Computed values

formula  symmetry  case  method  result
cubic boron monoarsenide  F-43m  uniaxially strained by +1.5% along [001]  DFT (LDA)  energy relative to the unstrained cell 2.308 meV/atom; uniaxial stress, positive in tension 3.887 GPa
Hf2TiRh  P4/mmm  -  DFT (PBEsol)  elastic constant C33 190.5 GPa; elastic constant C44 71.86 GPa; Poisson's ratio (Hill average) 0.329; longitudinal speed of sound in a polycrystal 4.347 km/s; transverse speed of sound in a polycrystal 2.195 km/s; elastic Debye temperature 280.5 K
NaKTe  F-43m  -  HSE12s  calculated smallest direct gap 2.795 eV
Na2AcBiSe4  P2/m  -  SOGGA11  calculated smallest direct gap 2.140 eV